Calculated properties

gaseous GeH(OH)3, name: trihydroxygermane
functional: G0W0@ωB97X-D3(BJ)//ωB97X-D3(BJ)
ionization energy of occupied level 1, counted from the highest, degenerate levels grouped: 12.0 eV
ionization energy of occupied level 2, counted from the highest, degenerate levels grouped: 12.4 eV
ionization energy of occupied level 3, counted from the highest, degenerate levels grouped: 13.1 eV
ionization energy of occupied level 4, counted from the highest, degenerate levels grouped: 13.5 eV
ionization energy of occupied level 5, counted from the highest, degenerate levels grouped: 14.4 eV
ionization energy of occupied level 6, counted from the highest, degenerate levels grouped: 14.8 eV

diffusion of the pair of substitutional Al and a vacancy on Ta sites along the (11-22) twin boundary in WC-type TaN
functional: r2SCAN
remark: not checked against measurements; not relaxed in its magnetic state
defect formation energy at the boundary minus that of the same defect in bulk TaN: -2.91 eV

Ge(110), with one H on each top Ge atom, after adsorbing 17.7 O per nm², 1.36 nm² cell
functional: HSE06//r²SCAN+rVV10
remark: a rebuilt layer, which a real surface needn't reach; r2SCAN+rVV10 missed its lab check on level shifts
vacuum potential energy step change from the unmodified surface, relative to the deep-slab potential: 2.13 eV

interstitial H in amorphous In-Ga-Zn-O with an In:Ga:Zn atomic ratio of 1:3:6, 154-atom sample no. 7
functional: HSE06 + transition-state theory with r²SCAN prefactors
remark: a learned potential made the glass; the activation energy is too high, to judge by measurements
log10 D (cm²/s) at 100 °C, q = +1: -15.7
log10 D (cm²/s) at 200 °C, q = +1: -12.6
log10 D (cm²/s) at 300 °C, q = +1: -10.6
log10 D (cm²/s) at 400 °C, q = +1: -9.3

niobium cluster (n = 4) on a bare TaC(100) substrate, lowest form found, unreacted with the surface
functional: PBEsol
remark: the same calculation in r2SCAN+rVV10 missed its lab check
energy released per atom when isolated adatoms aggregate into the cluster (positive if exothermic): 1.69 eV
energy cost of splitting off one atom as an isolated adatom: 3.13 eV
energy per atom above the bulk-metal reference: 0.93 eV
fragmentation energy, N → 2 + 2 atoms, both fragments adsorbed: 2.26 eV

(001) slab in vacuum with 6 cation layers cleaved from bulk θ-Al2O3 (space group C2/m), indexed on a 11.8 × 2.9 × 5.6 Å cell, bare
functional: one-shot HSE06 on r²SCAN+rVV10 orbitals and geometries
remark: not checked against measurements
γ_surf (mean of both faces): 1.90 J/m^2
ΔE vs. bulk α (corundum, R-3c): 382.8 meV per cation

amorphous In-Zn oxide (In:Zn = 5:1), O atom (bonded to 3 In and 1 Zn at 1.89 to 2.23 Å), defect-free, quenched sample 5
functional: r²SCAN with semicore states
remark: such values missed their lab check; a learned potential made the glass
¹⁷O C_Q: -1.86 MHz

the reaction CCF3* → CCF2* + F* on Rh(100)
functional: rev-vdW-DF2
breaking C-F bond distance at the TS: 2.13 Å
rigid-slab imaginary frequency at the first-order saddle point, given as a positive number: 235 cm^-1
net Bader charge of the adsorbate at the transition state: -0.80 e
ZPE correction to Ea,fwd: -0.05 eV

perovskite BaTiO3 with 2 Ba replaced by Bi and 2 Ti by Sc in a supercell of 8 formula units, one quasi-random cell, stress-free, space group Cm, pseudocubic axes a ≤ b ≤ c
functional: PBEsol
remark: not checked against measurements
cell length a: 3.981 Å
lattice parameter b: 3.981 Å
c: 4.132 Å
formula-unit volume: 65.47 Å³
mean bridging-anion bond angle between neighbouring octahedra: 168.8 degrees
maximum absolute deviation of the lattice angles α, β, γ from 90°: 0.5 degrees

α-cristobalite SiO2(101) surface with 4.9 single silanol groups per nm², C atom (in C12H14Y; bonded to 3 H and C; one of 2 alike) of the adsorbed product of the step O-H* + Y(MeCp)3 → O-Y(MeCp)2* + MeCpH, coverage 0.61 per nm²
functional: PBEsol ΔSCF on r²SCAN+rVV10 geometries
remark: not checked against measurements; the product may have lower forms
core-level C 1s binding-energy shift (relative to C bonded to 3 H and C in gaseous Y(MeCp)3): -0.58 eV

β-Ga2O3 (C2/m, monoclinic), native Ga interstitial complexed with a Ca dopant on a Ga site, charge 0, on the Ga site with 6 O at 1.94 to 2.07 Å
functional: r2SCAN
remark: such values missed their lab check, which had only other elements
Ga 2p EB(defective) − EB(pristine) in the initial-state picture for an atom 1.8 Å from the defect centre: -0.03 eV
Ga 2p EB(defective) − EB(pristine) in the initial-state picture for an atom 2.5 Å from the defect centre: 0.37 eV
Ga 2p EB(defective) − EB(pristine) in the initial-state picture for an atom 2.6 Å from the defect centre: -0.06 eV
Ga 2p EB(defective) − EB(pristine) in the initial-state picture for an atom 3.4 Å from the defect centre: 0.03 eV
Ga 2p EB(defective) − EB(pristine) in the initial-state picture for an atom 3.9 Å from the defect centre: 0.11 eV
Ga 2p EB(defective) − EB(pristine) in the initial-state picture for an atom 4.3 Å from the defect centre: -0.38 eV

diffusion of the Cu self-interstitial along the coincidence interface of Al-terminated θ-CuAl2(001) with Ta-terminated WC-type TaN(0001), matched at 3:15 surface cells, rotated by 15°, TaN strained by 0.1% and -3.7%
functional: PBEsol
remark: the same calculation in r2SCAN missed its lab check; an idealized interface; a path might leave an antisite behind; may depend on the cell's width
migration energy along [010]: 0.96 eV
migration energy along [-100]: 0.96 eV
excess migration barrier over bulk for the easiest direction: 0.29 eV
migration barrier in the easiest direction minus the bulk's, plus the segregation energy: -1.19 eV